DFT results

Task: estimate the rSCAN result for TiW in P4/nmm.
Answer: density of electronic states g(E) within roughly 0.2 eV on either side of the Fermi level 1.341 states/eV per atom and average Fermi velocity 3.294 10⁵ m/s

Task: estimate the r²SCAN result for Cu2As in Fm-3m (on the lattice of Rh2As).
Answer: density of electronic states g(E) within roughly 0.2 eV on either side of the Fermi level 0.393 states/eV per atom, average Fermi velocity 8.000 10⁵ m/s, orientationally averaged unscreened plasma frequency 6.694 eV and direction-averaged ρλ 9.176 10⁻¹⁶ Ω m²

Q: What does rev-vdW-DF2 give for PdNiGe in P4/nmm (-1.5% biaxial strain in the (110) plane)?
A: The density of electronic states g(E) within roughly 0.2 eV on either side of the Fermi level is 0.172 states/eV per atom.

Task: estimate the GGA-PBEsol result for SrYPt2Ga2 in P-3m1.
Answer: density of electronic states g(E) within roughly 0.2 eV on either side of the Fermi level 0.553 states/eV per atom, arithmetic mean of the Voigt and Reuss shear moduli 28.35 GPa, VRH Young's modulus 76.27 GPa, C11 150.9 GPa, C12 91.94 GPa and C13 56.14 GPa

Q: What does HSE give for W4NiGaC2 in P-6m2 (on the lattice of V4NiGaC2)?
A: The density of electronic states g(E) within roughly 0.2 eV on either side of the Fermi level is 0.525 states/eV per atom.

Task: estimate the r²SCAN result for TiMo2Al2 in P4/mbm.
Answer: density of electronic states g(E) within roughly 0.2 eV on either side of the Fermi level 0.317 states/eV per atom

Q: What does GGA-PBEsol give for TiWMoSi6 in Fmm2?
A: The density of electronic states g(E) within roughly 0.2 eV on either side of the Fermi level is 0.324 states/eV per atom, the arithmetic mean of the Voigt and Reuss shear moduli is 162.2 GPa, the VRH Young's modulus is 382.8 GPa, the polycrystalline Poisson's ratio ν (Hill average) is 0.180, the isotropic aggregate VP is 7.821 km/s and the isotropic aggregate VS is 4.888 km/s.

Task: estimate the HSE12s result for CaMgCu in I4mm (remark: doubtful).
Answer: density of electronic states g(E) within roughly 0.2 eV on either side of the Fermi level 0.546 states/eV per atom

Q: What does HISS give for Hf2ZnGa in Amm2?
A: The density of electronic states g(E) within roughly 0.2 eV on either side of the Fermi level is 0.465 states/eV per atom and the average Fermi velocity is 6.286 10⁵ m/s.

Task: estimate the AM05 result for Zr6Zn2P in P-62m.
Answer: density of electronic states g(E) within roughly 0.2 eV on either side of the Fermi level 1.274 states/eV per atom

Q: What does r2SCAN+SOC give for Ti2Sn in I4/mmm?
A: The density of electronic states g(E) within roughly 0.2 eV on either side of the Fermi level is 1.073 states/eV per atom and the average Fermi velocity is 1.873 10⁵ m/s.

Q: What does WC give for PtZn2In in I-4m2?
A: The density of electronic states g(E) within roughly 0.2 eV on either side of the Fermi level is 0.173 states/eV per atom and the average Fermi velocity is 11.09 10⁵ m/s.

Q: What does N12 give for bcc platinum?
A: The density of electronic states g(E) within roughly 0.2 eV on either side of the Fermi level is 0.998 states/eV per atom, the average Fermi velocity is 6.565 10⁵ m/s and the structural energy difference ΔE relative to the fcc phase is 91.71 meV/atom.

Q: What does GAM give for LaYOs2Ge2Si4 in Amm2?
A: The density of electronic states g(E) within roughly 0.2 eV on either side of the Fermi level is 0.419 states/eV per atom.

Q: What does r2SCAN+SOC give for Sb3Se2 in R-3m (-3.6% biaxial strain in the (0001) plane, other dimensions held)?
A: The density of electronic states g(E) within roughly 0.2 eV on either side of the Fermi level is 0.487 states/eV per atom, the E_strained − E_unstrained is 25.27 meV/atom and the average in-plane stress (tensile positive) is -4.342 GPa.

Task: estimate the r²SCAN result for B4N2AsP in Pm (at 3 GPa).
Answer: density of electronic states g(E) within roughly 0.2 eV on either side of the Fermi level 0.014 states/eV per atom